First-principles data

With RPBE//r²SCAN+rVV10, we obtain for the etch step (*Si)2Si(OH)2 + HF(g) → (*Si)SiF(OH)2 + *SiH (HF breaking the Si-Si back bond; once the site has reacted with 1 H2O) on Si(111), with one H on each top Si atom (1.15 nm² cell) (remark: not checked against measurements) an adsorption energy before reaction (negative if bound) of -0.30 eV and a reaction energy from the separated reactants to the product of -0.72 eV.